When BaSr2WO6 [C2/m] is calculated with DFT-r2SCAN (remark: doubtful: the cell and its end members may not have kept one structure), the ΔE_mix vs. C2/m Ba3WO6 and C2/m Sr3WO6 is 61.59 meV atom⁻¹.